| Formula | Symmetry | Case | Theory | Remark | Result |
|---|---|---|---|---|---|
| Ca₂RuZn₃ intermetallic | R3̄m | - | PBEsol+U | - | DOS near EF (about ±0.4 eV) 0.511 states/eV per atom |
| In₂Sb₄Se₄Te₅ | Cm | 2D form, N = 2 layers | HSE06+D3(BJ) | - | IP 5.41 eV |
| sodium zirconium fluoride (Na₂ZrF₆) | P3̄1m | neutral sodium interstitial, 27-atom supercell, referenced to the pure elements | MACE-MPA-0 (machine-learned potential) | - | energy of formation -0.89 eV |
| Hf4NiSn | P4/mcc | - | SevenNet-0 (machine-learned potential) | without LO-TO splitting | highest-frequency Γ mode without LO–TO splitting 256 cm-1 |
| palladium tin antimonide (Pd₂Sn₄Sb) | R3̄m | - | LDA | - | DOS near EF (about ±0.4 eV) 0.477 states/eV per atom |
| tantalum chromium aluminum carbide (TaCrAlC) | P6₃mc | (101̄0) surface plane, t_film = 5.1 Å | HSE06 | - | magnetization M 0.64 μB per atom |
| lanthanum platinum hafnium germanide (La₂Pt₃HfGe₄) | P4̄m2 | - | SG4 | - | DOS near EF (about ±0.4 eV) 0.389 states/eV per atom |
| FeSi2 | P4/mmm | - | PBEsol+DMFT | - | largest long-lived d-shell local moment in the paramagnetic state 0.180 μ_B; max. instantaneous d moment 1.572 μ_B; quasiparticle mass renormalization 1.341 |
| vanadium tungsten molybdenum silicide (V₂WMoSi₈) | P2/m | bismuth substitutional on silicon (next to 1 Mo, 5 Si, 2 V and 2 W), 1 out of 16 | AM05 | doubtful: it includes the strain energy of another functional's geometry | substitution energy 3.80 eV |
| Ca2RhZn3 | P63/mmc | (10-10) surface, 4.6 Å film | LDA | - | DOS near EF (about ±0.2 eV) 0.535 states/eV per atom |
| CV₂ | - | film, in (110) orientation,, approx. thickness 7 Å, Cr instead of the outermost V | PBEsol | - | DOS near EF (about ±0.2 eV) 0.902 states/eV per atom; spin polarisation near the Fermi level 10.44 %; largest single-site spin moment (m_max) 0.913 μ_B |
| LuCd intermetallic | - | film, in (110) orientation,, approx. thickness 13 Å, Pd instead of the outermost Cd | PBEsol | - | work function Φ 3.44 eV |
| Pt₈Pd intermetallic | I4/mmm | - | EAM (force field) | - | G_VRH 63.43 GPa; polycrystalline Young's modulus (Hill) 177.1 GPa; elastic stiffness coefficient c11 375.9 GPa; elastic stiffness coefficient c12 221.2 GPa; elastic stiffness coefficient c13 253.3 GPa; elastic stiffness coefficient c33 345.0 GPa |
| rubidium nickel hydride (Rb₂NiH₄) | I4/mmm | - | GAM | - | cell volume per atom 21.0 Å3/atom |
| uranium tungsten carbide (UWC₂) | Pnma | - | LDA+SOC | - | DOS near EF (about ±0.4 eV) 0.968 states/eV per atom |
| Sc₃CoAg₂ intermetallic | Cmmm | (010) surface plane, t_film = 20.5 Å | PBEsol | - | DOS near EF (about ±0.2 eV) 0.793 states/eV per atom |
| Mg3AuN | Pm-3m | neutral N vacancy, 40-atom cell | MS-B86bl | doubtful | DOS near EF (about ±0.4 eV) 0.306 states/eV per atom |
| BaCaCdAsBi(110) surface | Cmc2₁ | t_film = 8.9 Å | PBEsol | - | γ_surf 0.72 J/m² |
| 2Ha-TaSe₂ | - | gallium substitutional on tantalum, 1 out of 8 | HSE06+D3(BJ) | doubtful: the cells may differ in a second way, such as a distortion that only some of them made, so their differences needn't come from the stated change | DOS near EF (about ±0.4 eV) 0.334 states/eV per atom |
| Nb14WPt | Cmmm | V substituting for Nb (site 3 of 6), 1 in 28 | r2SCAN+SOC | - | DOS near EF (about ±0.4 eV) 1.007 states/eV per atom |
| cesium sodium iron hydride (Cs₂NaFeH₆) | P3̄m1 | - | HSE06 | doubtful: the run may have ended in a false, metastable or unconverged electronic or spin state | DOS near EF (about ±0.2 eV) 0.470 states/eV per atom; spin polarisation near the Fermi level -100 % |
| Sn2HgBi2 | P-1 | (100) surface, 17.6 Å film | LDA | - | work function Φ 4.32 eV |
| gold tin antimonide (Au₃Sn₂Sb) | C2/c | (001) surface plane, t_film = 9.5 Å | r2SCAN | - | calculated band-gap energy 0.00 eV |
| RbSnBi intermetallic | P6₃mc | - | AM05 | - | calculated HOMO-LUMO energy gap ΔEHL 0.179 eV |